Calculated properties

Crystal & Space group & System & Method & Remark & Result \\
\hline
TaZr$_3$Hf$_2$N$_6$ & P3m1 & biaxial ε$_∥$ = -3%, (0001) plane & r²SCAN & - & electronic DOS in a window of about ±0.4 eV centered on the Fermi energy 0.296 states/eV per atom; energy relative to the unstrained structure 42.70 meV atom⁻¹; average in-plane stress (tensile positive) -20.39 GPa \\
VO$_2$ & I4/mmm & - & LDA & - & electronic DOS in a window of about ±0.4 eV centered on the Fermi energy 0.637 states/eV per atom; electron spin polarization in an energy window around E$_F$ 20.17 %; largest single-site spin moment (m$_{max}$) 0.707 Bohr magnetons \\
WTaN$_2$ & P$\bar{6}$ & constrained to the TaTiN$_2$ lattice & PBE & - & electronic DOS in a window of about ±0.4 eV centered on the Fermi energy 0.452 states/eV per atom \\
CrN & I4/mmm & biaxial ε$_∥$ = +2.4%, (001) plane & PW91 & doubtful & electronic DOS in a window of about ±0.4 eV centered on the Fermi energy 0.520 states/eV per atom \\